Simulation summary

Compound	Space group	System	Method	Remark	Result
W2MoVSe8	Pmm2	-	r²SCAN	-	D(E) averaged from about 0.4 eV below to about 0.4 eV above E_F 0.337 states/eV per atom
PtTe	R-3m	W_Pt, 1 out of 14	DFT-LDA	-	D(E) averaged from about 0.4 eV below to about 0.4 eV above E_F 0.463 states/eV per atom
Ag₂Cu₅Al₅	P3m1	-	GGA-PBEsol	-	D(E) averaged from about 0.4 eV below to about 0.4 eV above E_F 0.322 states/eV per atom
Li3As	P63/mmc	(0001) surface, 3.9 Å film	r²SCAN	-	calculated smallest direct gap 1.316 eV
TiCu₂(10-10) surface	P6₃/mmc	4.2 Å thick	EAM (force field)	-	specific surface energy 1.68 J m-2
Zr2Nb2CN3	R3m	(11-20) surface, 6.4 Å film	r²SCAN	-	electron work function 3.17 eV
InAuCuBi(11-20) surface	P3m1	8.7 Å thick	r²SCAN+SOC	-	D(E) averaged from about 0.2 eV below to about 0.2 eV above E_F 0.449 states/eV per atom
Au₃Cu₁₃	Amm2	Pd_Au (next to 2 Au and 10 Cu), 1 out of 6	HSE	-	substitution energy E_sub -0.44 eV
spinel LiAl₅O₈	-	neutral Oᵢ, pure-element reservoirs, 56-atom supercell	GGA-PBEsol	doubtful: the cell isn't fully relaxed	E_form 2.67 eV
KSnH(010) surface	P2₁/m	9.2 Å thick	r²SCAN	-	calculated smallest direct gap 0.495 eV
W3MoS3Te5	P1	Sb substituting for S (site 3 of 3), 1 in 6	r²SCAN+rVV10	-	substitution energy E_sub 2.22 eV
HfZrTi₂S₈	P-1	-	HSE06+D3	-	average volume per atom 21.1 A^3/atom
Hf₃Zr₄CN₆	P1	-	r²SCAN+SOC	-	D(E) averaged from about 0.4 eV below to about 0.4 eV above E_F 0.286 states/eV per atom
RuB2	-	(100) film, about 10 Å thick, with Co for the outermost Ru	GGA-PBEsol	-	electron work function 5.08 eV
Mn₂PtGe	P4/mmm	Zn_Ge, 1 out of 8	r²SCAN+rVV10	doubtful: it includes the strain energy of another functional's geometry	substitution energy E_sub -0.25 eV
kesterite-type CZTS	-	P_Zn, 1 out of 4	r²SCAN	-	a 5.402 angstrom; cell length c 11.03 angstrom; average bond length at the dopant site (4 nearest neighbors) 2.460 angstrom; relative change in volume per atom 1.358 %
Y₂O	Fddd	-	r²SCAN	-	average volume per atom 20.2 A^3/atom
WCr₂	P6₃/mmc	-	r²SCAN+rVV10	-	average volume per atom 12.8 A^3/atom
Ru₂CuAl₆	C2/m	-	r²SCAN	-	a 8.948 angstrom; length of lattice vector b 3.135 angstrom; cell length c 9.435 angstrom; mass density 5.725 g/cm³; mean NN distance 2.574 angstrom; lattice angle β of the conventional cell 110.4 deg
Y₅NiSe₄	I4/m	-	HLE17	-	D(E) averaged from about 0.2 eV below to about 0.2 eV above E_F 0.747 states/eV per atom
Ba3Cr2S6	R-3c	neutral Ba interstitial, 44-atom cell, from the pure elements	GGA-PBEsol	not the ground state	E_form 0.84 eV
CsRb₂LaF₆(010) surface	C2/m	14.0 Å thick	HSE	-	ionization potential (IP) 8.24 eV
Rb₆TeSF₂	Fm-3m	-	GGA-PBEsol	-	compression modulus 22 GPa
TiRh₂Al	I4/mmm	-	r²SCAN	-	D(E) averaged from about 0.2 eV below to about 0.2 eV above E_F 0.328 states/eV per atom; average band velocity magnitude at E_F 5.408 10⁵ m/s